Within PBEsol ΔSCF on r2SCAN+rVV10 geometries, a Cl atom (in Cl5Si2; bonded to Si; one of 5 alike) of reacted Si2Cl6 (split into Cl5Si2 (on O) and Cl (on Si)) on dried a-SiO₂ with strained, exposed Si atoms and 1.4 free OH groups per nm² (adsorbed at an areal density of 0.69/nm²) (remark: not checked against measurements; one small patch, and a learned potential made the glass; the surface is metastable, as it has a lower form; other products may be lower) is found to have a ΔEB(Cl 2p3/2) relative to Si-bonded Cl in Si₂Cl₆ gas of -0.60 eV. an intermediate of the gas-phase ligand exchange TiCl4 + AlH(CH3)2 → TiHCl3 + Al(CH3)2Cl (singlet, with both the old and the new bonds) was studied in PW6B95-D3(BJ)//ωB97X-D3(BJ) (remark: not checked against measurements), where its H(298 K) − ΣH(free reactants, 298 K) equals -87.1 kJ mol⁻¹. Within rev-vdW-DF2//r2SCAN+rVV10, the etch step *Hf + *OH + HF(g) + HF(g) → *Hf-F + HF(g) + H2O(g) (HF turning OH into H2O, with a second HF as the proton's relay) on hydroxylated monoclinic HfO2(-111), with 2.3 terminal OH, 2.3 bridging OH and 2.3 H2O per nm² (1.31 nm² cell) (remark: not checked against measurements) is found to have an E_rxn, isolated reactants to isolated products of -0.24 eV and a reaction energy from the separated reactants to the separated products, at the best site found of -0.46 eV. Within r2SCAN-D4//ωB97X-D3(BJ), the gas-phase dissociation MgCp(SH) → MgCp + SH (remark: not checked against measurements) is found to have a D_0 of 3.54 eV. The reaction O(surface) + H2S(g) → S(surface) + H2O(g) on initially bare anatase TiO2(101), after replacing 0.9 O per nm² by S (periodic surface cell, 1.16 nm² in area) was studied in rev-vdW-DF2//r2SCAN+rVV10 (remark: not checked against measurements), where its cumulative average reaction energy up to this coverage, starting from zero equals 0.23 eV. A Cl atom (in Cl3Si; bonded to Si, and to 2 Mo of the surface) of the adsorbed product of the step SiCl4 → SiCl3* + Cl* on bare Mo(110) (coverage 0.89 per nm²) was studied in r2SCAN ΔSCF on r2SCAN+rVV10 geometries (remark: its lab check passed, but had no case like this; the product may have lower forms), where its Cl 2p3/2 core-level binding energy (CLBE, Fermi-level reference, aligned to one measured peak) equals 199.45 eV. An O atom (neighbours Zn at 1.89 Å (which has 3 O), Zn at 1.91 Å (4 O), In at 2.03 Å (4 O); 3.22 Å from the defect) at an O vacancy (charge +1; the missing O was bonded to 1 In and 3 Zn; nearest metals Zn at 1.3 Å, Zn at 1.7 Å, Zn at 2.3 Å, In at 2.6 Å and Zn at 3.3 Å) in amorphous In-Zn mixed oxide with a molar In-to-Zn ratio of 1:5 was studied in LAK on r2SCAN geometries (remark: not checked against measurements; a learned potential made the glass; it may ionize in a larger cell; this form is never the stable one in HSE06), where its contact hyperfine parameter for O-17 equals -22.1 MHz, its smallest-magnitude ¹⁷O A-tensor principal component equals -14.6 MHz, its ¹⁷O hyperfine principal value (intermediate in magnitude) equals -15.1 MHz and its principal ¹⁷O HFCC (largest in magnitude) equals -36.6 MHz. Within DFT (r2SCAN), a complex of Cl at the O position and Ge at the Al position in corundum (aluminium oxide) (charge state 0) (remark: such values missed their lab check) is found to have an initial-state O 1s ΔBE referenced to the defect-free host (1 atom, distance to defect center 2.2 Å, algebraic minimum over 2 nonequivalent sites at that distance) of -0.67 eV, an initial-state O 1s core-level binding energy shift relative to the pristine crystal for an atom 2.2 Å from the defect center (higher value of 2 inequivalent site types at that distance) of -0.36 eV, an initial-state O 1s ΔBE referenced to the defect-free host (1 atom, distance to defect center 2.3 Å, algebraic minimum over 2 nonequivalent sites at that distance) of -0.46 eV, an initial-state O 1s core-level binding energy shift relative to the pristine crystal for an atom 2.3 Å from the defect center (higher value of 2 inequivalent site types at that distance) of -0.37 eV, an initial-state ΔBE(O 1s) vs. defect-free crystal (single atom at r = 2.8 Å from defect center) of 0.05 eV and an initial-state ΔBE(O 1s) vs. defect-free crystal (single atom at r = 3.0 Å from defect center) of -0.26 eV.